Simulation summary

Q: What does r²SCAN+rVV10 give for an antiparallel bilayer of MoS2 in AbA CbC stacking (sites lettered from the bottom, anions in capitals) (remark: not checked against measurements)?
A: The zone-center VBM energy with the top-side vacuum level set to zero is -5.738 eV, the projected weight of the highest-energy valence band state on layer 1 from the bottom is 50 %, the projected weight of the highest-energy valence band state on layer 2 from the bottom is 50 %, the conduction band minimum at K relative to the top vacuum level is -4.390 eV, the layer-resolved CBM weight (layer 1, numbered bottom to top) is 50 % and the layer-resolved CBM weight (layer 2, numbered bottom to top) is 50 %.

Task: estimate the DFT (LDA) result for a parallel bilayer of WS2 in AbA BcB stacking (under a vertical pressure of 2 GPa, sites lettered from the bottom, anions in capitals) (remark: not checked against measurements).
Answer: valence band edge Ev relative to the vacuum above the top surface -5.376 eV and conduction band minimum relative to the top vacuum level -4.213 eV

Task: estimate the r²SCAN+rVV10 result for a 5-layer stack of WSe2 in AbA CaC BcB CbC BcB stacking (sites lettered from the bottom, anions in capitals) (remark: not checked against measurements).
Answer: zone-center VBM energy with the top-side vacuum level set to zero -5.043 eV, projected weight of the highest-energy valence band state on layer 1 from the bottom 14 %, projected weight of the highest-energy valence band state on layer 2 from the bottom 40 %, projected weight of the highest-energy valence band state on layer 3 from the bottom 31 %, projected weight of the highest-energy valence band state on layer 4 from the bottom 13 % and projected weight of the highest-energy valence band state on layer 5 from the bottom 2 %

Task: estimate the optB86b-vdW result for a 4-layer stack of BN in Ab Bc Ab Ba stacking (sites labeled bottom to top, uppercase for anions and lowercase for cations) (remark: not checked against measurements).
Answer: valence band edge Ev relative to the vacuum above the top surface -6.009 eV and conduction band minimum relative to the top vacuum level -1.694 eV